formula & symmetry & system & functional & remark & result \\
\hline
m-HfO2 & - & pair made of Hf-site Ba and O-site N, charge +2, spin 1/2, on the O site with 3 Hf at a mean 2.08 Å, about C1 symmetry, nucleus: O with 3 Hf at 2.06 to 2.10 Å, 2.53 Å from the atom with the most spin & DD-PBE0 on HSE06 geometries & - & a_iso(¹⁷O) -6.00 MHz; anisotropic ¹⁷O hyperfine coupling constant b (A∥ = a + 2b) -4.43 MHz; oxygen-17 quadrupole coupling constant (QCC) -1.11 MHz; N↑ − N↓ in the atom's Voronoi cell 0.024 electrons \\
monoclinic ZrO2 & - & pair made of Zr-site Al and O-site C, charge 0, spin 1/2, on the O site with 3 Zr at a mean 2.09 Å, about C1 symmetry, nucleus: O with 3 Zr at 2.10 to 2.19 Å, 2.76 Å from the atom with the most spin & HSE06 & this charge is never the stable one & a_iso(¹⁷O) -13.9 MHz; anisotropic ¹⁷O hyperfine coupling constant b (A∥ = a + 2b) -5.33 MHz; oxygen-17 quadrupole coupling constant (QCC) 0.69 MHz; electric field gradient asymmetry parameter 0.62; N↑ − N↓ in the atom's Voronoi cell 0.035 electrons; atomic s spin population ρ_s (PAW sphere) 0.002 electrons \\
alpha-Al2O3 & R-3c & Y on Al's site next to Y on Al's site, charge +2, spin 1, about C1 symmetry, nucleus: O with 3 Al at 1.85 to 1.90 Å and 1 Y at 2.15 Å, 2.28 Å from the atom with the most spin & r²SCAN on HSE06 geometries & in a test radical the isotropic part was over 25% off the all-electron value & a_iso(¹⁷O) -17.8 MHz; anisotropic ¹⁷O hyperfine coupling constant b (A∥ = a + 2b) -14.0 MHz \\
HfZrO4 & Pc & pair made of Zr-site Al and Hf-site Ga, polar orthorhombic phase, Hf and Zr in alternate (001) planes, charge -1, spin 1/2, about C1 symmetry, nucleus: O with 1 Zr at 2.02 Å and 2 Hf at 2.02 to 2.11 Å, 2.82 Å from the atom with the most spin & r²SCAN on HSE06 geometries & this charge is never the stable one; in a test radical the isotropic part was over 25% off the all-electron value & a_iso(¹⁷O) -3.75 MHz; anisotropic ¹⁷O hyperfine coupling constant b (A∥ = a + 2b) -3.38 MHz \\